DFT results

compound  space group  case  method  lattice thermal conductivity within one 100 nm grain (a) [W/(m K)]  lattice thermal conductivity within one 100 nm grain (b) [W/(m K)]  lattice thermal conductivity within one 100 nm grain (c) [W/(m K)]
6H-BaTcO3  P63/mmc  at 300 K  r²SCAN  3.8  3.8  3.5